Computed values

Crystal  Symmetry  Method  Result
cubic ZnMgCaSr  F-43m, no. 216  r²SCAN  wavelength (dip in reflectance) 690 nm; reflectance (dip in reflectance) 55 %
monoclinic InSr3O  C2/c, no. 15  r2SCAN+rVV10  bulk modulus 29 GPa
rhombohedral TaZr3Y3N8  R-3m, no. 166  r²SCAN  interband ε2 (0.5 eV) 5.9; interband ε2 (0.75 eV) 1.5; interband ε2 (1 eV) 1.1; interband ε2 (1.25 eV) 3.2; interband ε2 (1.5 eV) 2.5; interband ε2 (2 eV) 0.73
monoclinic PdTl2F4  C2/m, no. 12  r²SCAN  electron density of states mass 6.8 m_e; effective density of conduction states at 300 K 4.5e+20 per cm³; distance to the next conduction band 1.87 eV; hole mass 1.6 m_e; hole density of states mass 1.6 m_e; effective density of valence states at 300 K 5e+19 per cm³
monoclinic C7H3Br2N  C2/m, no. 12  r2SCAN+rVV10  electrons per atom (filled shells, Br 4p) 5.0; band centre from the valence band top (filled shells, Br 4p) -2.21 eV
NaNO2  Imm2  r²SCAN  mean Bader charge (Na) 0.89 e; mean Bader charge (N) 0.49 e; mean Bader charge (O) -0.69 e
Cu3SiSeS3  Cm  r²SCAN  volume 18.1 Å³/atom
rhombohedral SnY2CaO6  R3, no. 146  r²SCAN  bulk over shear modulus 2.18; longitudinal sound speed 6.55 km/s; transverse sound speed 3.50 km/s; mean sound speed 3.91 km/s; Debye temperature 484 K; minimum lattice thermal conductivity 1.3 W/(m K)
orthorhombic Bi4HfSc3  Cmmm, no. 65  r2SCAN+rVV10  electrons per atom (filled shells, Sc 3d) 1.8; band centre from the Fermi level (filled shells, Sc 3d) -2.46 eV; electrons per atom (filled shells, Hf 5d) 2.9; electrons per atom (filled shells, Bi 6s) 1.7; band centre from the Fermi level (filled shells, Bi 6s) -11.57 eV; electrons per atom (filled shells, Bi 6p) 3.9
Bi2CuTiO6  P21/c  r2SCAN+U  largest spin moment within a sphere 0.70 μB; best other order less best altermagnet -5.2 meV per magnetic atom
orthorhombic InNi2La2  Cmmm, no. 65  r²SCAN  absorption of a small sphere in water (400 to 700 nm) 18 μm²/μm³; absorption of a small sphere in water (700 to 1350 nm) 5.4 μm²/μm³
triclinic C20H20Cl4CuN14  P-1, no. 2  r2SCAN+rVV10  hole mass (along a) 6.3 m_e
trigonal PtKIO6  P312, no. 149  r²SCAN  hole mass (in the ab plane) 9.9 m_e; hole mass (along c) 22 m_e
monoclinic Ti2CuBa3O8  C2/m, no. 12  r2SCAN+U  formation energy -2.92 eV/atom
CaYAl  P63/mmc  r²SCAN  formation energy -0.28 eV/atom
orthorhombic NaP  P212121, no. 19  r2SCAN shifted to the HSE06 gap  computed onset above band gap 0.05 eV; onset of direct absorption at 10 per μm 2.27 eV; direct absorption at 589 nm 5.2 per μm; efficiency of an ideal solar cell 0.5 μm thick by direct absorption 28.6 %